{"compound": "niobium trialuminide", "space_group": "No. 139", "system": "D0₂₂, (001)[010] shear, other stress components relaxed", "method": "r²SCAN", "strain normal to the plane (at 1.4% shear strain) [%]": 0.0, "strain normal to the plane (at 3.5% shear strain) [%]": 0.1, "strain normal to the plane (at 7% shear strain) [%]": 0.4, "strain normal to the plane (at 10.5% shear strain) [%]": 0.9, "strain normal to the plane (at 14% shear strain) [%]": 1.6, "strain normal to the plane (at 17.5% shear strain) [%]": 2.4}
{"compound": "indium monoarsenide", "space_group": "No. 216", "system": "(111)[11-2] shear with a fixed superimposed hydrostatic pressure of 4 GPa, other stresses relaxed to their hydrostatic values, stress and strain in excess of the hydrostatic preload", "method": "r²SCAN", "strain normal to the plane (at 21% shear strain) [%]": -0.5, "strain normal to the plane (at 24.5% shear strain) [%]": -0.7, "strain normal to the plane (at 28% shear strain) [%]": -1.1, "strain normal to the plane (at 31.5% shear strain) [%]": -1.5, "strain normal to the plane (at 35% shear strain) [%]": -1.9, "strain normal to the plane (at 38.5% shear strain) [%]": -2.4}
{"compound": "elemental ruthenium", "space_group": "No. 225", "system": "sheared along [1-10] on (110), cell otherwise free to relax", "method": "r²SCAN", "strain normal to the plane (at 1.4% shear strain) [%]": 0.0, "strain normal to the plane (at 3.5% shear strain) [%]": 0.0, "strain normal to the plane (at 7% shear strain) [%]": 0.0, "strain normal to the plane (at 10.5% shear strain) [%]": 0.1}
{"compound": "Pt2Si", "space_group": "I4/mmm", "system": "in shear on (011) along [100], other stresses relaxed", "method": "r²SCAN", "strain normal to the plane (at 1.4% shear strain) [%]": 0.0, "strain normal to the plane (at 3.5% shear strain) [%]": 0.0, "strain normal to the plane (at 5.2% shear strain) [%]": 0.1, "strain normal to the plane (at 6.1% shear strain) [%]": 0.1, "strain normal to the plane (at 7% shear strain) [%]": 0.1, "strain normal to the plane (at 7.9% shear strain) [%]": 0.1}
{"compound": "aluminium nitride", "space_group": "No. 186", "system": "periodically ordered alloy containing 1 O_N per 8 N lattice sites, Al8N7O on the wurtzite lattice, uncharged Cm cell, pure shear on (10-10) toward [-12-10], all other stresses held at zero", "method": "r²SCAN", "remark": "the cell distorts with no load, and only one orientation of that was followed", "strain normal to the plane (at 21% shear strain) [%]": 3.6, "strain normal to the plane (at 22.6% shear strain) [%]": 3.9, "strain normal to the plane (at 24.5% shear strain) [%]": 4.2}
{"compound": "beryllium monoxide", "space_group": "No. 186", "system": "B4 structure, fully relaxed (pure) shear in the (0001)[1-100] system", "method": "r²SCAN", "strain normal to the plane (at 21% shear strain) [%]": 1.4, "strain normal to the plane (at 24.5% shear strain) [%]": 1.8, "strain normal to the plane (at 28% shear strain) [%]": 2.1, "strain normal to the plane (at 31.5% shear strain) [%]": 2.6}
{"compound": "In", "space_group": "I4/mmm", "system": "body-centred tetragonal structure, in shear on (011) along [11-1], other stresses relaxed", "method": "r²SCAN", "remark": "in r2SCAN the structure is unstable, or nearly so, even before it's strained", "strain normal to the plane (at 4.8% shear strain) [%]": 0.0}
{"compound": "scandium trialuminide", "space_group": "No. 221", "system": "L1_2, 4 GPa constant pressure, shear in the [11-2] direction on the (111) plane, other stress components relaxed, stress and strain referenced to the state under pressure", "method": "r²SCAN", "strain normal to the plane (at 19.8% shear strain) [%]": 3.2, "strain normal to the plane (at 21% shear strain) [%]": 3.4, "strain normal to the plane (at 22.8% shear strain) [%]": 3.8, "strain normal to the plane (at 24.5% shear strain) [%]": 4.0}
{"compound": "IrSi", "space_group": "Pnma", "system": "MnP-type structure, axes b < a < c, in shear on (101) along [010], other stresses relaxed", "method": "r²SCAN", "remark": "past the first instability in r2SCAN", "strain normal to the plane (at 17.5% shear strain) [%]": 2.3, "strain normal to the plane (at 21% shear strain) [%]": 2.2}
{"compound": "TiSi2", "space_group": "Cmcm", "system": "C49 structure, axes a < c < b, in shear on (001) along [100], other stresses relaxed", "method": "r²SCAN", "remark": "past the first instability in r2SCAN", "strain normal to the plane (at 17.5% shear strain) [%]": 3.9, "strain normal to the plane (at 21% shear strain) [%]": 5.9, "strain normal to the plane (at 24.5% shear strain) [%]": 7.9, "strain normal to the plane (at 28% shear strain) [%]": 9.8}